Simulation summary

[a learned potential (on structures that it relaxed and DFT didn't)] tetragonal LiSc2Ti2N5 (P41, #76), ion: Cu, by: interstitial, directions: 1: MLIP migration barrier of interstitial Cu along the lowest-energy path = 3.16 eV
[a learned potential (on structures that it relaxed and DFT didn't)] Gd8Ti7O24 (P-1), ion: Cu, by: interstitial, directions: 1: MLIP migration barrier of interstitial Cu along the lowest-energy path = 3.66 eV
[a learned potential (on structures that it relaxed and DFT didn't)] orthorhombic MgHf2O5 (Cmcm, #63), ion: Cu, by: interstitial, directions: 1: MLIP migration barrier of interstitial Cu along the lowest-energy path = 1.27 eV